First-principles data

Within PBEsol on HSE06 geometries, interstitial C next to interstitial N in diamond cubic Si (Fd-3m) (charge 0, spin 1/2, about Cs symmetry, nucleus: Si with 4 Si at 2.32 to 2.36 Å, 3.42 Å from the atom with the most spin, mean of 2 alike) (remark: the isotropic part lacks core polarization) is found to have a ²⁹Si a_iso of -25.5 MHz and an anisotropic HF interaction constant b for ²⁹Si (defined by A∥ = a + 2b) of -4.90 MHz.
An interstitial O atom neighboring an interstitial F atom in 4H-SiC (4H polytype, charge 0, spin 1/2, about Cs symmetry, nucleus: Si with 1 O at 1.76 Å and 4 C at 1.83 to 2.22 Å, 2.22 Å from the atom with the most spin) was studied in r2SCAN on HSE06 geometries (remark: this charge is never the stable one; the isotropic part lacks core polarization), where its ²⁹Si a_iso equals 23.4 MHz and its anisotropic HF interaction constant b for ²⁹Si (defined by A∥ = a + 2b) equals -1.98 MHz.